the sodium aluminum tin oxide NaAlSn2O6 in R3 was studied in LDA (remark: doubtful), where its hole eff. mass (directional harmonic avg.) equals 2.916 m_0.

Within rVV10, a sheet of YHBrI in P63mc (2 layers) is found to have a calculated bandgap of 3.09 eV.

Mo7Cr in R-3m was studied in PBEsol, where its mean density of states in a window of roughly ±0.4 eV centred on EF equals 0.744 states/eV per atom.

Within LDA, the Sc-Ni-Al compound ScNiAl in P-62m (remark: doubtful: it includes the strain energy of another functional's geometry) is found to have a ΔHf of -0.67 eV per atom.

Within HSE06, the (10-10) surface of CaPd4Ga2Al in R-3m (6.2 Å film) is found to have a calculated bandgap of 0.00 eV.

TaNbNi in Fmmm was studied in BEEF-vdW, where its mean density of states in a window of roughly ±0.4 eV centred on EF equals 1.030 states/eV per atom.

the hafnium titanium silicide Hf3Ti3Si4 in Amm2 was studied in HSEsol, where its mean density of states in a window of roughly ±0.4 eV centred on EF equals 0.533 states/eV per atom.

The (110) surface of low-cristobalite AlPO4 in C2221 (5.1 Å film) was studied in LDA, where its VBM depth below vacuum equals 8.68 eV.

Iron substituting for chromium in chromium manganese oxide CrMnO4 in Cmcm (substitution level 1/6) was studied in r2SCAN (remark: not the ground state), where its total magnetic moment per cell equals 32 Bohr magnetons and its highest spin moment of any atom equals 3.702 Bohr magnetons.

Within LDA, a neutral bismuth vacancy defect in Y4BiAsTe2 in P2/m (supercell size: 32 atoms) is found to have a mean density of states in a window of roughly ±0.4 eV centred on EF of 0.478 states/eV per atom.

Within PBEsol+DMFT, gold substituting for rhodium in Mg-Rh-Al compound Mg2RhAl3 in R-3m (substitution level 1/4) is found to have a highest long-lived on-site d-electron moment in the paramagnetic (PM) phase of 0.000 Bohr magnetons and a largest instantaneous d-electron local moment of 1.044 Bohr magnetons.

Within BEEF-vdW, Fe5MnCoNi5 in Cm is found to have a total magnetic moment per atom of 1.71 Bohr magnetons per atom.